DFT results

According to r2SCAN+SOC, neutral antisite Ir on the Zn sublattice (Ir_Zn) in tetragonal GaZnIr2 (P4/mmm) (32-atom supercell) has an electronic density of states near the Fermi level (within about 0.4 eV) of 0.319 states/eV per atom. At the r2SCAN+SOC level, Ge substituting for Si (site 1 of 3) in La2Pt3AgSi4 (P-4m2) (25% Ge) shows an electronic density of states near the Fermi level (within about 0.4 eV) of 0.420 states/eV per atom. At the r2SCAN+SOC level, Ti-site Sc (Sc_Ti) in monoclinic Pt7Ti (C2/m) (1 out of 4) shows an electronic density of states near the Fermi level (within about 0.4 eV) of 0.790 states/eV per atom. According to r2SCAN+SOC, Ga substituting for Cu (site 2 of 3) in eta2-AlCu (C2/m) (10% Ga) has an electronic density of states near the Fermi level (within about 0.4 eV) of 0.215 states/eV per atom. According to PBEsol, tetragonal Au2Ti (I4/mmm) has an electronic density of states near the Fermi level (within about 0.4 eV) of 0.686 states/eV per atom, a degree of spin polarisation around E_F of 19.18 % and a largest on-site spin moment of 0.226 μ_B. According to HSE06, tetragonal Cu9AuPt2 (P4/mmm) has an electronic density of states near the Fermi level (within about 0.4 eV) of 0.196 states/eV per atom. According to HSE03, a neutral vacant Ca site (Va_Ca) in hexagonal Ir3VCa2 (P63/mmc) (36-atom supercell) has an electronic density of states near the Fermi level (within about 0.4 eV) of 0.598 states/eV per atom. At the PBEsol level, Fe-site Al (Al_Fe) (site 2 of 3) in orthorhombic Ni7Pt4Fe5 (Pmmm) (Al doping level: 10%) shows an electronic density of states near the Fermi level (within about 0.4 eV) of 0.882 states/eV per atom, a degree of spin polarisation around E_F of -46.38 %, a net spin magnetic moment per cell of 37.87 μ_B and a largest on-site spin moment of 3.039 μ_B. According to HSE06, a neutral vacant F site (Va_F) in tetragonal RhCaAsF (P4/nmm) (32-atom supercell) has an electronic density of states near the Fermi level (within about 0.4 eV) of 0.342 states/eV per atom. At the optPBE-vdW level, Hf-site Y (Y_Hf) (site 1 of 2) in tetragonal Pd12Hf3Ca (P4/mmm) (1 out of 6) shows an electronic density of states near the Fermi level (within about 0.4 eV) of 0.387 states/eV per atom. According to HSE06, tetragonal Ga4Au3PdY2 (P-4m2) has an electronic density of states near the Fermi level (within about 0.4 eV) of 0.384 states/eV per atom. At the SG4 level, Zr-site Hf (Hf_Zr) (site 1 of 3) in monoclinic Ga2Zr5C3 (C2/m) (1 out of 15) shows an electronic density of states near the Fermi level (within about 0.4 eV) of 0.335 states/eV per atom. At the PBEsol level, neutral antisite Si on the Pt sublattice (Si_Pt) in cubic PtCoSi (F-43m) (24-atom supercell) shows an electronic density of states near the Fermi level (within about 0.4 eV) of 0.459 states/eV per atom. According to LDA, a neutral vacant Pt site (Va_Pt) (site 4 of 4) in trigonal Pt4S6SeTe (P3m1) (36-atom supercell) has an electronic density of states near the Fermi level (within about 0.4 eV) of 0.319 states/eV per atom. At the r2SCAN+SOC level, a neutral vacant Si site (Va_Si) (site 2 of 3) in monoclinic ZnRu6Si5 (C2/m) (24-atom supercell) shows an electronic density of states near the Fermi level (within about 0.4 eV) of 0.557 states/eV per atom. At the AM05 level, Ag3O2 (R-3m) shows an electronic density of states near the Fermi level (within about 0.4 eV) of 0.555 states/eV per atom.